First-principles data

DFT (LDA) gives SnMoS4 [P3m1] (remark: doubtful: it includes the strain energy of another functional's geometry) a formation energy of -0.55 eV per atom.
DFT-PBE predicts that PtNi3Sn2Si2 [Pm] has a formation energy of -0.40 eV per atom.
r²SCAN+D3(BJ) gives Cu2NBr [C2] (remark: doubtful: it includes the strain energy of another functional's geometry) a formation energy of 0.35 eV per atom.
DFT-PBEsol predicts that Nb6GaSn [Pm-3, cubic] (remark: doubtful: it includes the strain energy of another functional's geometry) has a formation energy of -0.19 eV per atom.
DFT-PBEsol predicts that BaCaMg4P4 [P2/m, monoclinic] has a formation energy of -0.94 eV per atom.
DFT-PBEsol predicts that TaNbP2 [Imm2] has a formation energy of -1.07 eV per atom.
DFT-PBE predicts that Y2SSe2 [P-6m2, hexagonal] (remark: doubtful: it includes the strain energy of another functional's geometry) has a formation energy of -1.72 eV per atom.
rev-vdW-DF2 predicts that MoSnTe4 [P2/m, monoclinic] has a formation energy of -0.08 eV per atom.
DFT-PBE gives L10 NiFe [P4/mmm, tetragonal] a formation energy of -0.07 eV per atom.
DFT-PBE gives BaPbSn2O6 [Amm2, orthorhombic] a formation energy of -1.75 eV per atom.
PBEsol+D3(BJ) gives Mg3Zn5O8 [P3m1, trigonal] (ordering with P3m1 symmetry, 12% of pairs unlike) (remark: doubtful: it includes the strain energy of another functional's geometry) a formation energy of -1.92 eV per atom.
MACE-MPA-0 (machine-learned potential) gives CsRbGeI6 [F-43m, cubic] a formation energy of -0.94 eV per atom.